First-principles data

We ran HSE06 + SOC on Sb for Si in plane 5 (site 8, with 4 Si as neighbours) at a contact of amorphous Ti0.50Si0.50 on Si, wide sample 1 and found that its segregation energy E_seg from the bulk is -0.42 eV and its electron injection barrier shift is -0.400 eV. We ran r²SCAN (VASP, relaxed, k points: 4) on P for Si in plane 1 (site 3, with 2 Ti, 1 Ge and 2 Si as neighbours) at a contact of amorphous Ti0.62(Si,Ge)0.38 on Si0.5Ge0.5, sample 1 and found that its segregation energy E_seg from the bulk is -1.26 eV, its electron injection barrier shift is -0.162 eV and its V_doped − V_undoped is -2.76 Å3. When the Ga_Si defect at film site 4 of Si/a-Ti0.50Si0.50 interface sample 15 (coordination environment: 6 Ti, 2 Si) is calculated with r²SCAN (our DFT code, on VASP's structure, k points: 4), the segregation energy E_seg from the bulk is -0.81 eV and the electron injection barrier shift is -0.029 eV. When sample 11 of the contact of amorphous Ti0.50Si0.50 on silicon with Si replaced by Al at plane 3, site 1 (4 Si neighbours) is calculated with r²SCAN (VASP, unrelaxed, k points: 4), the segregation energy E_seg from the bulk is -0.62 eV and the electron injection barrier shift is 0.272 eV. When As for Si in plane 2 (site 1, with 4 Si as neighbours) at a contact of amorphous Ti0.50Si0.50 on Si, sample 1 is calculated with HSE06 + SOC, the segregation energy E_seg from the bulk is -0.77 eV and the electron injection barrier shift is -0.129 eV. We ran HSE06 + SOC on silicon contacted by amorphous Ti0.50Si0.50 (wide sample 6) with B in place of Si at site 5 of plane 2 (4 neighboring Si atoms) and found that its segregation energy E_seg from the bulk is -0.98 eV and its electron injection barrier shift is 0.184 eV. We ran r²SCAN (our DFT code, on VASP's structure, k points: 4) on boron replacing silicon at site 2 (surrounded by 2 Ge and 2 Si) in atomic layer 4 of sample 1 of an amorphous Ti0.62(Si,Ge)0.38 contact on Si0.5Ge0.5 and found that its segregation energy E_seg from the bulk is -0.15 eV and its electron injection barrier shift is 0.634 eV. When gallium replacing silicon at site 1 (surrounded by 2 Ge and 2 Si) in atomic layer 3 of sample 3 of an amorphous Ti0.50(Si,Ge)0.50 contact on Si0.5Ge0.5 is calculated with r²SCAN (VASP, relaxed), the segregation energy E_seg from the bulk is -0.37 eV, the electron injection barrier shift is 0.260 eV and the V_doped − V_undoped is -4.83 Å3.